Computed values

Ta2Nb2VN5 (Imm2); GGA-PBEsol; mean atomic volume: 10.2 Å³/atom